Within PBE+D3(BJ), SnMgO2 (space group P21/m) is found to have a calculated bandgap of 1.7 eV.